crystal  symmetry  method  result
Cu5AuGe  Cmmm, no. 65  DFT (r2SCAN)  free-carrier plasma energy without interband screening 6.41 eV; lowest bare plasma energy over all polarisations 5.82 eV; energy of the lowest plasmon mode 10.78 eV; localised surface plasmon Q factor (−ε_1/ε_2) for 633 nm light 0.88; total solar absorptance of an opaque surface 28 %; daylight transmission at 10 nm thickness 33 %
Ho7Rh3  P6_3mc, no. 186  DFT (r2SCAN)  free-carrier plasma energy without interband screening 1.19 eV; lowest bare plasma energy over all polarisations 1.12 eV; energy of the lowest plasmon mode 12.74 eV; localised surface plasmon Q factor (−ε_1/ε_2) for 633 nm light 0.10; total solar absorptance of an opaque surface 43 %; daylight transmission at 10 nm thickness 27 %
TiMn2C  P4/nmm, no. 129  DFT (r2SCAN)  free-carrier plasma energy without interband screening 3.99 eV; lowest bare plasma energy over all polarisations 0.93 eV; energy of the lowest plasmon mode 12.54 eV; total solar absorptance of an opaque surface 48 %; daylight transmission at 10 nm thickness 24 %; spectral width of the indefinite-permittivity range 0.37 eV
Ti2Mn2Ir2GaGe  P-4m2  DFT (r2SCAN)  free-carrier plasma energy without interband screening 2.32 eV; lowest bare plasma energy over all polarisations 2.10 eV; energy of the lowest plasmon mode 17.24 eV; total solar absorptance of an opaque surface 49 %; daylight transmission at 10 nm thickness 22 %; spectral width of the indefinite-permittivity range 0.00 eV